| Compound | Symmetry | System | Functional | Remark | Result |
|---|---|---|---|---|---|
| Mg<sub>4</sub>Pt<sub>5</sub>Cu | P4/mmm | - | MACE-MPA-0 (machine-learned potential) | - | formation energy per atom -0.72 eV/atom |
| NbFe<sub>2</sub>Pd | P4/mmm | neutral Nb on the Pd site (Nb<sub>Pd</sub>), 32-atom cell, from the pure elements | PBEsol | - | defect formation energy 1.52 eV |
| Zr<sub>6</sub>NbRh<sub>5</sub> | C2/m | Sc on the Zr site (Sc<sub>Zr</sub>) (next to 2 Nb and 6 Rh), 1 in 12 | r2SCAN | - | substitution energy -0.25 eV |
| (110)-oriented Hf<sub>2</sub>AgCu surface | P4mm | 14.1 Å film | HSE06 | - | theoretical band gap 0.00 eV |
| ordered Sn<sub>1.5</sub>Ge<sub>3.5</sub>C | Cm | Sb on the Sn site (Sb<sub>Sn</sub>) (site 1 of 3), 1 in 9 | r2SCAN+SOC | - | DOS near E<sub>F</sub> (about ±0.4 eV) 0.158 states/eV per atom |
| NaVF<sub>4</sub> | P2<sub>1</sub>/c | Cl on the F site (Cl<sub>F</sub>) (site 3 of 4), 1 in 32 | B3LYP | doubtful | theoretical largest E<sub>g</sub> near the Fermi energy 3.209 eV |
| ordered W<sub>0.75</sub>Mo<sub>0.25</sub>S<sub>0.5</sub>Se<sub>1.5</sub> | P-6m2 | N on the S site (N<sub>S</sub>), 1 in 6 | rVV10 | doubtful | total spin magnetic moment of the cell 0.109 Bohr magnetons; maximum local spin moment 0.019 Bohr magnetons |
| CaY<sub>2</sub>Se<sub>4</sub> | Imma | - | HSE06 | - | formation energy per atom -2.17 eV/atom |